r²SCAN+rVV10 predicts that HF-adsorbed GaAs(110) (surface density 0.7 HF nm⁻², no preadsorbed species) (1.35 nm² cell) (remark: from a provisional projection) has a mean F-Ga ICOHP (added F bonded to 1 Ga) of -6.49 eV and a mean F-Ga bond order ICOBI (added F bonded to 1 Ga) of 0.65.
r²SCAN+rVV10 gives HF-adsorbed GaN(10-10) (surface density 6.1 HF nm⁻², no preadsorbed species) (0.99 nm² cell) (remark: from a provisional projection) a mean F-Ga ICOHP (added F bonded to 1 Ga) of -7.02 eV and a mean F-Ga bond order ICOBI (added F bonded to 1 Ga) of 0.65.
r²SCAN+rVV10 gives rearranged bare β-Ga2O3(010) after 2-for-1 replacement of oxygen by fluorine (2.9 O replaced per nm²) (1.37 nm² cell) (remark: a rebuilt layer, which a real surface needn't reach; from a provisional projection) a mean F-Ga ICOHP (added F bonded to 2 Ga) of -4.49 eV and a mean F-Ga bond order ICOBI (added F bonded to 2 Ga) of 0.38.
r²SCAN+rVV10 gives a rearranged configuration of the OH-covered amorphous InGaZnO4 surface after exchange of 3.4 OH groups per nm² for F (1.16 nm² cell) (remark: from a provisional projection; one patch of a glass that a learned potential made) a mean F-Ga ICOHP (added F bonded to 1 Ga) of -6.91 eV and a mean F-Ga bond order ICOBI (added F bonded to 1 Ga) of 0.65.